orthorhombic PdSi, +3% biaxial strain in the (010) plane
functional: GGA-PBEsol
calculated band-gap energy: 0.00 eV
expt.: unstrained PdSi (B31, Pnma): band gap = 0 eV (a metal, no gap)